r²SCAN run on Mg2Ti4CN (space group P-3m1), (11-20)-oriented surface, 6.1 Å thick finished: calculated bandgap energy = 0.00 eV
HSE06 run on RbNbS3 (space group Cmc21) (remark: doubtful: the cells may differ in a second way, such as a distortion that only some of them made, so their differences needn't come from the stated change) finished: calculated bandgap energy = 0.17 eV
BLYP run on SrAgCu, (11-20) film, about 11 Å thick, with Pd for the outermost Ag finished: calculated bandgap energy = 0.00 eV
HISS run on K2AlF6 (space group P-3m1), (10-10) surface, 9.7 Å film (remark: doubtful: a missing or small moment may come from starting with too little spin, or none) finished: calculated bandgap energy = 0.00 eV
vdW-DF2 run on La2Y3 (space group R-3m), (10-11)-oriented surface, 9.3 Å thick finished: calculated bandgap energy = 0.00 eV
PBEsol run on β-MoGe2 (space group I4/mmm), (100) surface, 4.9 Å film finished: calculated bandgap energy = 0.00 eV [experimental value: bulk MoGe2 (phase not stated): band gap 0 eV (metallic, no gap)]
r²SCAN run on SrLaIn, (10-10) film, about 10 Å thick finished: calculated bandgap energy = 0.00 eV
r²SCAN run on Y5TiN6 (space group C2/m), (010)-oriented surface, 10.1 Å thick finished: calculated bandgap energy = 0.00 eV
GW (G0W0 from PBE) run on α-tungsten(VI) oxide (space group P4/nmm) finished: calculated bandgap energy = 1.15 eV [experimental value: WO3 (P21/c): band gap 2.75 eV]
r²SCAN run on Ti3Mo2, slab model of the (0001) surface, ~9 Å thick ({111} of the parent cubic lattice), outermost Ti replaced by Mn finished: calculated bandgap energy = 0.00 eV
r²SCAN run on TiPd2, slab model of the (001) surface, about 9 Å thick, with gold in place of the outermost palladium finished: calculated bandgap energy = 0.00 eV
vdW-DF run on CZGSe (space group Fmm2) finished: calculated bandgap energy = 0.00 eV [experimental value: Cu2ZnGeSe4 (phase not stated): band gap 1.63 eV (direct)]